Simulation summary

- CaGa2P2O7 (R32): LDA m_h* (harmonic average over directions) 1.682 m0